Relaxed structures from a DFT study of the reaction N2O* → N2* + O* on Ru(0001) precovered with 1.3 cod per nm²

They can include metastable forms and reference structures, such as a clean host or a free molecule. Learned potentials proposed many of the starting structures, and made any amorphous part.

A slab (C16H24Ru100), relaxed in rev-vdW-DF2 with the first 50 atoms held:
140
Lattice="13.5531 0 0 -6.7765 11.7373 0 0 0 25" pbc="T T F"
Ru 0 1.565 6
Ru 2.711 1.565 6
Ru 5.421 1.565 6
Ru 8.132 1.565 6
Ru 10.842 1.565 6
Ru -1.355 3.912 6
Ru 1.355 3.912 6
Ru 4.066 3.912 6
Ru 6.777 3.912 6
Ru 9.487 3.912 6
Ru -2.711 6.26 6
Ru 0 6.26 6
Ru 2.711 6.26 6
Ru 5.421 6.26 6
Ru 8.132 6.26 6
Ru -4.066 8.607 6
Ru -1.355 8.607 6
Ru 1.355 8.607 6
Ru 4.066 8.607 6
Ru 6.776 8.607 6
Ru -5.421 10.955 6
Ru -2.711 10.955 6
Ru 0 10.955 6
Ru 2.711 10.955 6
Ru 5.421 10.955 6
Ru 1.355 0.782 8.138
Ru 4.066 0.782 8.138
Ru 6.777 0.782 8.138
Ru 9.487 0.782 8.138
Ru 12.198 0.782 8.138
Ru 0 3.13 8.138
Ru 2.711 3.13 8.138
Ru 5.421 3.13 8.138
Ru 8.132 3.13 8.138
Ru 10.843 3.13 8.138
Ru -1.355 5.477 8.138
Ru 1.355 5.477 8.138
Ru 4.066 5.477 8.138
Ru 6.777 5.477 8.138
Ru 9.487 5.477 8.138
Ru -2.711 7.825 8.138
Ru 0 7.825 8.138
Ru 2.711 7.825 8.138
Ru 5.421 7.825 8.138
Ru 8.132 7.825 8.138
Ru -4.066 10.172 8.138
Ru -1.355 10.172 8.138
Ru 1.355 10.172 8.138
Ru 4.066 10.172 8.138
Ru 6.777 10.172 8.138
Ru 5.43 6.262 10.244
Ru 0.002 1.59 10.264
Ru 2.71 1.576 10.27
Ru 5.427 1.566 10.273
Ru 8.13 1.563 10.27
Ru 10.848 1.577 10.277
Ru -1.333 3.906 10.264
Ru 1.332 3.906 10.273
Ru 4.061 3.92 10.28
Ru 6.776 3.904 10.266
Ru 9.491 3.922 10.271
Ru -2.727 6.271 10.253
Ru 0.006 6.259 10.268
Ru 2.725 6.265 10.28
Ru 8.127 6.271 10.257
Ru -4.071 8.608 10.289
Ru -1.351 8.607 10.271
Ru 1.353 8.607 10.271
Ru 4.077 8.607 10.289
Ru 6.771 8.602 10.28
Ru -5.416 10.957 10.266
Ru -2.711 10.954 10.28
Ru -0.002 10.96 10.274
Ru 2.71 10.954 10.272
Ru 5.416 10.965 10.28
Ru 4.098 0.788 12.329
Ru 6.781 0.79 12.34
Ru 9.469 0.783 12.33
Ru 2.786 3.129 12.328
Ru 5.406 3.102 12.325
Ru 8.16 3.121 12.325
Ru 10.775 3.133 12.325
Ru 6.8 5.45 12.327
Ru 4.085 5.475 12.349
Ru 9.477 5.47 12.306
Ru -2.661 7.819 12.317
Ru 0.006 7.854 12.329
Ru 2.668 7.854 12.321
Ru -4.033 10.183 12.338
Ru -1.348 10.172 12.338
Ru 1.357 10.172 12.335
Ru 4.031 10.199 12.329
Ru 6.755 10.175 12.313
Ru 1.415 0.801 12.352
Ru 12.147 0.808 12.371
Ru -1.381 5.502 12.355
Ru 1.384 5.489 12.371
Ru 5.406 7.848 12.46
Ru 8.169 7.862 12.48
Ru 0.008 3.137 12.823
H 1.218 0.632 14.176
H 12.444 0.678 14.231
H 6.878 5.014 14.197
H -1.195 5.647 14.194
H 1.075 5.594 14.248
C 0.793 1.725 14.321
C -0.802 4.543 14.324
H 4.415 5.981 14.338
C 5.336 6.642 14.303
H 6.639 10.459 14.26
C -0.656 1.737 14.394
C 0.647 4.526 14.404
C 8.221 8.913 14.404
H -4.428 9.573 14.451
C 8.554 7.527 14.604
C 4.996 8.014 14.591
H -3.918 7.364 14.723
H 3.913 8.169 14.71
H 10.802 3.961 14.943
C 6.506 5.864 14.879
H 2.735 2.288 14.969
C 7.028 9.656 14.972
C 1.701 2.39 15.345
C -1.72 3.868 15.33
C 7.759 6.54 15.445
C 5.781 8.943 15.502
C 12.153 2.384 15.56
C 1.387 3.875 15.57
H 11.212 1.836 15.725
H 2.329 4.419 15.739
H 6.087 5.216 15.678
H 8.444 5.709 15.685
H 5.088 9.751 15.795
H 7.414 10.306 15.785
H 1.663 1.829 16.301
H -1.697 4.426 16.287
H 7.514 7.007 16.416
H 6.03 8.417 16.441
H -0.794 2.252 16.474
H 0.78 4.013 16.482
